rutile TiO$_{2}$ [P4$_{2}$/mnm], H interstitial (H$_\text{i}$), charge 0, spin 1/2, about C1 symmetry, nucleus: Ti with 6 O at 1.97 to 2.12 Å, with the most spin
functional: r2SCAN on HSE06 geometries
net spin on the atom (in its Voronoi cell): 0.513 electrons

atomic fluorine adsorbed on the GaAs(110) surface with one OH on each topmost Ga atom and one H on each topmost As atom, coverage 0.74 per nm²
functional: r2SCAN+rVV10
remark: a self-trapped state could be lower; the gap nearly closes, so it's sensitive to the cell and method; the surface is metastable, as it has a lower form; at best metastable, as a reacted form is lower in r2SCAN+rVV10; a bond of the surface opens
nonlocal dispersion term of the adsorption energy: -0.04 eV
zero-point energy change on adsorption: 0.05 eV
highest harmonic wavenumber of the adsorbate: 572 cm-1

amorphous phase of In-Ga-Zn-O with 2:3:1 cation stoichiometry, H atom (neighbours Ga at 1.61 Å (which has 4 O), Zn at 1.74 Å (3 O); nearest O at 2.45 and 2.54 Å) at interstitial H (charge -1; as H on metal; nearest metals Ga at 1.6 Å, Zn at 1.7 Å, Ga at 2.5 Å, Ga at 3.0 Å and In at 3.0 Å)
functional: LAK on r2SCAN geometries
remark: such values missed their lab check, which had only other elements; a learned potential made the glass; usually not the lowest form at this charge; includes a lasting rearrangement of the glass
quadrupole coupling C_Q of ²H: 0.091 MHz
field-gradient asymmetry η: 0.07

gaseous InMe3(NHMe2), name: (dimethylamine)trimethylindium
functional: ωB97X-D3(BJ)
In-C distance (center to ligand): 2.170 Å
In-N distance: 2.380 Å
smallest C-In-C angle: 118 degrees
largest C-In-C angle: 119 degrees
smallest C-In-N angle: 96 degrees
largest C-In-N angle: 97 degrees

amorphous Al2O3 with 7.2 OH per nm², F atom (bonded to C, and to Al of the surface) of intact adsorbed CH2F2, coverage 0.90 per nm²
functional: r2SCAN on r2SCAN+rVV10 geometries
remark: one small patch, and a learned potential made the glass; the surface is metastable, as it has a lower form
Bader charge of F (ground state): -0.70 e
Bader charge of F (with the core hole, counting its charge): 0.02 e
adsorbate's gain of Bader electrons with the core hole (which overstates the charge transfer): 0.09

gas-phase ion-pair formation e⁻ + Ru(allyl)Cl(CO)2 → Ru(allyl)Cl(CO)⁻ + CO⁺ + e⁻
functional: r2SCAN-D4//ωB97X-D3(BJ)
remark: not checked against measurements
thermochemical threshold energy at 0 K: 13.57 eV

non-crystalline In-Ga oxide of metal composition In:Ga = 2:1, O atom (bonded to 3 In and 1 Ga; 2.59 Å from the defect) at interstitial H (charge -1; as H on metal; nearest metals In at 1.9 Å, Ga at 2.4 Å, In at 2.6 Å, Ga at 2.9 Å and In at 3.0 Å)
functional: r2SCAN
remark: such values missed their lab check; a learned potential made the glass; usually not the lowest form at this charge
quadrupole coupling C_Q of ¹⁷O: -3.66 MHz
field-gradient asymmetry η: 0.40

Si(100)-(2×1), with one H on each dimer atom, etch step (*O)(*Si)(*SiH)SiH + F2(g) → (*O)(*SiH)SiHF + *SiF (F2 breaking the Si-Si back bond; O inserted in one of its back bonds), 1.18 nm² cell
functional: r2SCAN+rVV10
zero-point correction to the reaction energy (from the separated reactants to the product): 0.08 eV

amorphous SiBCN with 8 at.% H (Si$_{28}$B$_{24}$N$_{54}$C$_{8}$H$_{10}$ model), one NH3 molecule, at one cell's bottleneck, in a ring of 4 Si, 5 B and 9 N atoms, centred 1.65 Å from the nearest atom of the undisturbed glass, closest contact N to H 1.84 Å, at the transition state
functional: r2SCAN+rVV10
remark: the glass is a bond-switching model; for the intact gas, which may also react with the glass; a lower path may be missing
Bader charge of the molecule: 0.00 e
longest bond length in the molecule: 1.021 Å
largest displacement of an atom of the glass: 0.48 Å
strain energy of the glass: 0.22 eV

monoclinic (P21/c) Hf0.5Zr0.5O2 with Ta on 6.25% of the cation sites and N on 3.12% of the anion sites, stress-free, one quasi-random Hf15Zr15Ta2O62N2 cell
functional: LDA
remark: not checked against measurements
shortest edge of the pseudocubic cell: 5.063 Å
middle edge of the pseudocubic cell: 5.146 Å
longest edge of the pseudocubic cell: 5.235 Å

anion dissociation (TaCl$_{4}$Br⁻ → TaCl$_{4}$⁻ + Br, gas phase)
functional: ωB97M-V//ωB97X-D3(BJ)
remark: not checked against measurements; far from the other functionals; a ground state's spin is unsure
dissociation energy at 0 K: 3.60 eV

the aqueous equilibrium [Zn(H2O)6]²⁺ + C3H5NO2S²⁻ ⇌ [Zn(C3H5NO2S)(H2O)2] + 4 H2O, ligand, in any protonation state: L-cysteinate
functional: r2SCAN-D4/SMD//B3LYP-D4 with no outer waters
remark: the same calculation in ωB97M-V/SMD missed its lab check; the method's mean absolute error on like measurements is 8.8 log units
log10 of the binding constant at 25 °C: 26.5

bare Mo(110), reaction BuPO3H2 → C4H10O3P* + H* (by C-H scission; BuPO3H2 = butylphosphonic acid), 1.12 nm² cell
functional: r2SCAN+rVV10
C-H distance at the transition state (a bond that the reaction breaks): 1.48 Å
lower bound on the transition state's imaginary frequency: 1108 cm-1

Pt/h-BN free-standing monolayer with a pentagon-heptagon grain boundary, tilt angle 21.8°, homoelemental B-B bonds (one Pt atom), where it lands from above, in a periodic sheet of 96 atoms
functional: HSE06+rVV10 on r2SCAN+rVV10 geometries
remark: the cell has a second, opposite boundary
highest filled level relative to the vacuum (on the atom's side): -5.73 eV
lowest empty level relative to the vacuum (on the atom's side): -2.32 eV

the second transition state in the aqueous cleavage of the Zr-O bond of Zr(OH)3-OSi(OH)3 (a cluster model of a silicate of Zr) by HF with H3O⁺, 3 further explicit waters, etchant at 1 mol/L, its parts already together, a path on which the metal first binds the new group; at this point: 2 H transfers
functional: ωB97M-V/SMD//B3LYP-D4
Zr-O Wiberg bond order (bond to the leaving group): 0.40
intrinsic atomic orbital charge on the central Zr: 1.81 e
intrinsic atomic orbital charge on the leaving O: -0.94 e

CaF$_{2}$ [Fm-3m], Ru on the Ca site (Ru$_\text{Ca}$)
functional: HSE06
remark: this charge state isn't settled
distance from the Ru atom to its nearest neighbour, F (charge -2): 2.13 Å
displacement of the Ru atom from the lattice site (charge -2): 1.34 Å
distance from the Ru atom to its nearest neighbour, F (charge -3): 2.10 Å
displacement of the Ru atom from the lattice site (charge -3): 1.12 Å

H_O at the 180° domain wall on (100) in polar orthorhombic HfO$_{2}$ (space group Pca2_1), with the tetragonal pattern reversed and the polar layers in register, charge +1, defect at (0.25, 0.75, 0.25) of the non-polar parent's cell, 3-fold O site, one defect per 51 Å² of wall, wall moving with oxygen crossing the cation plane
functional: r2SCAN+rVV10
remark: not checked against measurements
barrier for the same area of wall without the defect: 0.097 eV

t-Hf$_{0.5}$Zr$_{0.5}$O$_{2}$:Gd (P42/nmc) with 6.25% Gd on the cation sublattice and 1.56% charge-compensating V_O on the O sublattice, clamped to the polar phase's (111) plane at +1% biaxial strain, in its own lowest orientation, one quasi-random Hf15Zr15Gd2O63 cell
functional: r2SCAN+rVV10
remark: this method missed its lab check; the tetragonal cell is distorted, and is tetragonal only on average
mean static permittivity (at fixed strain): 37.9
static permittivity normal to the film (at fixed strain, with its fourfold axis at about 55° to the film's normal): 33.9
lowest principal static permittivity (at fixed strain): 20.1
middle principal static permittivity (at fixed strain): 42.0
highest principal static permittivity (at fixed strain): 51.7

bare W(110), reaction MoF6 → MoF5* + F* at a full inhibitor layer of butanethiol (bound by BuSH → C4H9* + S* + ½ H2; 2.7 per nm²), 1.48 nm² cell
functional: r2SCAN+rVV10
remark: an unconfirmed saddle; its electronic state is in doubt; the inhibitors move aside, over an unknown barrier
reacting Mo-F distance at the transition state: 1.90 Å
reacting Mo-W distance at the transition state: 3.92 Å
reacting F-W distance at the transition state: 3.80 Å

the gas-phase ion-pair formation e⁻ + IrCp2 → IrCp⁺ + Cp⁻ + e⁻
functional: ωB97M-V//ωB97X-D3(BJ)
remark: not checked against measurements
thermochemical threshold energy at 0 K: 9.18 eV

bare Cu(111), tetrakis(ethylmethylamido)hafnium adsorbed on a full inhibitor layer of pyridine (bound by pyridine → C5H4N* + ½ H2; 4.7 per nm²), 1.48 nm² cell
functional: transition-state theory on optB88-vdW//r2SCAN+rVV10
remark: not checked against measurements; with estimated vibrations
log10 of the rate constant of molecular desorption in s⁻¹ (150 °C): 10.5
log10 of the rate constant of molecular desorption in s⁻¹ (250 °C): 12.4

Mg and Si co-doped wurtzite GaN (8.33% and 8.33% of cation sites, respectively), (0001) film at -2% biaxial strain, one quasi-random Ga40Mg4Si4N48 cell
functional: PBEsol
remark: not checked against measurements
static permittivity perpendicular to c (at fixed strain): 9.61
static permittivity along c (at fixed strain): 11.00

B and Y co-doped wurtzite AlN (12.5% and 12.5% of cation sites, respectively), stress-free, one quasi-random Al36B6Y6N48 cell
functional: r2SCAN+rVV10
mean Born effective charge of Al (perpendicular to c): 2.59 e
mean Born effective charge of Al (along c): 2.72 e
mean Born effective charge of Y (perpendicular to c): 3.33 e
mean Born effective charge of Y (along c): 3.40 e
mean Born effective charge of B (perpendicular to c): 2.23 e
mean Born effective charge of B (along c): 2.44 e

model native oxide of Cu: Cu$_{2}$O(100), bridging OH coverage 5.6 per nm², inhibitor layer of butanal (bound by butanal → C4H8O*), 1.43 nm² cell
functional: r2SCAN+rVV10
remark: this method missed its lab check on layers' densities and losses; sensitive to the site; this layer may not form
reaction energy per added molecule (from 0 to 0.7 per nm²): -0.27 eV
reaction energy per added molecule (from 0.7 to 1.4 per nm²): -0.60 eV
reaction energy per added molecule (from 1.4 to 2.1 per nm²): -0.47 eV
reaction energy per added molecule (from 2.1 to 2.8 per nm²): -1.05 eV
reaction energy per added molecule (from 2.8 to 3.5 per nm²): -0.55 eV
reaction energy per added molecule (from 3.5 to 4.2 per nm²): -0.69 eV